First-principles data

Pr₂Co₂I (10-10) surface in P6₃/mmc, terminated by Co₂I over 4 Pr; r2SCAN+rVV10; outer atoms move out from slab middle (Co) -0.22 Å; outer atoms move out from slab middle (I) 0.16 Å
Sr6FeIr2O12 in C2/m, (001) surface, ending in 3 O over 3 Sr; r2SCAN; outer atoms move out from slab middle (O) 0.01 Å